Simulation summary

- HgCdS$_2$ (R3m): DFT-LDA energy of formation -0.45 eV/atom
- TaNbC$_2$ (R$\bar{3}$m): PET-OMAD-S (machine-learned potential) energy of formation -0.66 eV/atom
- PtCu (P6$_3$/mmc): PET-OMAD-S (machine-learned potential) energy of formation 0.37 eV/atom
- Cs$_2$GeF$_6$ (Fm$\bar{3}$m): DFT-LDA energy of formation -3.04 eV/atom
- YScGa$_2$N$_4$ (P4mm): DFT-LDA (remark: doubtful: it includes the strain energy of another functional's geometry) energy of formation -1.23 eV/atom
- Ru$_2$Al$_3$ (I4/mmm): MACE-MPA-0 (machine-learned potential) energy of formation -0.70 eV/atom
- Cu$_3$Ir (Pm$\bar{3}$m): GGA-PBEsol energy of formation 0.13 eV/atom
- Sn$_3$Si$_5$ (P$\bar{4}$m2): GGA-PBEsol energy of formation 0.14 eV/atom